Calculated properties

ordered Mg0.75Hg0.25S (#65) by SCAN (remark: doubtful: it includes the strain energy of another functional's geometry) → ΔE_f -1.22 eV per atom